{"formula": "(101) face of α-cristobalite (SiO2) bearing 4.9 single silanols (≡Si–OH) per square nanometre", "case": "reaction O-H* + SiCl4 + NMe3 → O-SiCl3* + NMe3·HCl (first ligand exchange), calculated in a cell of 1.63 square nanometers", "xc": "RPBE//r2SCAN+rVV10", "remark": "r2SCAN+rVV10 missed its lab check on barriers; a lower path may exist", "activation barrier (from the adsorbed state) [eV]": 1.30, "transition-state energy (relative to the separated reactants) [eV]": 1.24, "reverse barrier (from the adsorbed products) [eV]": 2.27, "overall barrier (largest rise from any state to a later one, desorption included) [eV]": 1.30}